First-principles data

Rb₃Sr₂USe₆ (C2/m, no. 12) by r2SCAN+rVV10 shifted to the HSE06 gap => n_∞ 2.17, ion-clamped dielectric constant 4.72, refractive index at 589 nm 2.34, long-wavelength Δn 0.063, birefringence value (Δn) at λ = 589 nm 0.102, photon energy at which the direct absorption coefficient reaches 1 μm⁻¹ 2.59 eV
Rh₅InAl₄ (P4/mmm, no. 123) by r2SCAN => ΔE_f -1.03 eV/atom